Computed values

Within r2SCAN+rVV10, DyMg3 in Fm-3m is found to have an enthalpy of formation of -0.09 eV/atom.

Zr3Sb in I-4 was studied in DFT (r2SCAN), where its ρ equals 7.08 g/cm3, its energy relative to competing phases equals -18 meV atom⁻¹, its cohesive energy of the solid equals 5.48 eV/atom and its total density of states (TDOS) at EF equals 0.60 per eV per atom.

Within r2SCAN+rVV10, ordered MgTe0.75Se0.25 in Pmm2, #25 is found to have a ρ of 3.70 g/cm3, an energy relative to competing phases of 18 meV atom⁻¹ and a cohesive energy of the solid of 3.31 eV/atom.

Mo4GaSe8(100) surface in F-43m, #216 was studied in DFT (r2SCAN), where its surface energy γ equals 0.38 J/m².

Within DD-r2SCANH with spin-orbit coupling, LaMgGaO4 in Pnma is found to have a calculated energy gap of 6.46 eV.

CaI2 in P-3m1, #164 was studied in strained cells' stresses (r2SCAN+rVV10), where its input longitudinal modulus for the AMSET calculation equals 25 GPa.

AlHg2CuSe4 in I-4, #82 was studied in DFT (r2SCAN), where its enthalpy of formation equals -0.51 eV/atom.

Sc3Te4 in I-43d, #220 was studied in DFT (r2SCAN), where its volume equals 26.6 Å³ per atom.